Task: estimate the r²SCAN+rVV10 result for the reaction Hf(NEtMe)4 → C12H31HfN4* + H* (by C-H scission, on the surface's metal atoms; Hf(NEtMe)4 = tetrakis(ethylmethylamido)hafnium) on distorted cubic TaN(100), bare (1.54 nm² cell) (remark: a structure isn't fully relaxed; the ideal slab's distortion is peculiar to this cell).
Answer: atoms-in-molecules (AIM) charge of the reacting Ta atom at the transition state 1.80 e, atoms-in-molecules (AIM) charge of the reacting C atom at the transition state 0.12 e and atoms-in-molecules (AIM) charge of the reacting H atom at the transition state -0.19 e